Simulation summary

| compound | space group | system | method | remark | result |
|---|---|---|---|---|---|
| B20 CoSi | P213 | Fe on Co's site | DFT-PBEsol | not checked against measurements | change in formation energy at a hydrostatic volume change of -1.5% 10 meV; change in formation energy at a hydrostatic volume change of +1.5% -10 meV; change in formation energy at -2% biaxial strain in the (001) plane 17 meV; change in formation energy at +2% biaxial strain in the (001) plane -16 meV; change in formation energy at -1% strain under uniaxial stress along [100] 3 meV; change in formation energy at +1% strain under uniaxial stress along [100] -3 meV |
| second intermediate in the aqueous cleavage of the Si-O bond of Si(OSi(OH)3)(OH)2-OSi(OH)3 (a cluster model of SiO2) by HF with H3O⁺ | - | 3 further explicit waters, etchant at 1 mol/L, its parts already together, associative path; at this point: adduct | ωB97M-V/SMD//B3LYP-D4 | - | Si-O Wiberg bond order (bond to the leaving group) 0.65; intrinsic atomic orbital charge on the central Si 1.93 e; intrinsic atomic orbital charge on the leaving O -1.02 e; Si-F Wiberg bond order (new bond) 0.42 |